| Crystal | Case | Method | Shortest adsorbate–surface Zr–O distance (Zr of the adsorbate, O of the surface) [angstrom] | Shortest adsorbate–surface N–Zr distance (N of the adsorbate, Zr of the surface) [angstrom] | Precursor Zr height above the top non-hydrogen atom of the undisturbed layer [angstrom] | net QTAIM (Bader) charge of the adsorbed species [e] |
|---|---|---|---|---|---|---|
| hydroxylated m-ZrO<sub>2</sub>(-111) surface (4.5 bridging OH/nm²) | tetrakis(dimethylamido)zirconium adsorbed on a full inhibitor layer of aniline (bound by aniline + OH* → C6H6N* + H2O; 2.3 per nm²), less one molecule per cell,, in-plane cell area 1.33 nm² | r2SCAN+rVV10 | 2.41 | 2.36 | -1.1 | 0.10 |